Computed values

monoclinic ScAl₇N₈ (Cm), Er on the Al site, ordered-alloy cell, site 2a, N coordination number 4, mean interatomic distance to these N atoms 1.91 Å
functional: DD-RSH-CAM
remark: this charge state isn't settled
distance between Er and its nearest neighbor N in the +1 charge state: 2.15 angstrom
Er off-site displacement, q = +1: 0.13 angstrom
distance between Er and its nearest neighbor N in the 0 charge state: 2.17 angstrom
Er off-site displacement, q = 0: 0.06 angstrom
distance between Er and its nearest neighbor N in the -1 charge state: 2.18 angstrom
Er off-site displacement, q = -1: 0.16 angstrom